Q: What does HSE03 give for a (001) slab of thulium (ca. 8 Å thick, outermost thulium exchanged for zirconium) (remark: doubtful)?
A: The D(E) averaged from about 0.2 eV below to about 0.2 eV above EF is 1.409 states/eV per atom and the spin polarisation in the vicinity of the Fermi level is -50.43 %.

Q: What does HISS give for a (110) slab of Ru3Ti5 (ca. 9 Å thick, outermost ruthenium exchanged for nickel)?
A: The D(E) averaged from about 0.2 eV below to about 0.2 eV above EF is 0.493 states/eV per atom.

Q: What does r2SCAN give for the (100) face of MnRu3 (Pmmn) (8.3 Å thick layer) (remark: doubtful)?
A: The D(E) averaged from about 0.2 eV below to about 0.2 eV above EF is 0.775 states/eV per atom, the spin polarisation in the vicinity of the Fermi level is 10.11 % and the maximum local spin moment is 3.891 μ_B.

Q: What does r2SCAN give for the (11-20) face of AsAuN2V4 (P-6m2) (7.5 Å thick layer)?
A: The D(E) averaged from about 0.2 eV below to about 0.2 eV above EF is 0.695 states/eV per atom.